1. La on Hf's site near the interface of monoclinic HfO2(001) on amorphous SiO2, 0.9 Å into the monoclinic HfO2 from interface 2, at a site bonded to 7 O: HISS (remark: one site in one model; shallow levels aren't counted) most stable charge state for EF at the valence band maximum of monoclinic HfO2 1 e, stable charge state at EF = E_CBM of monoclinic HfO2 -1 e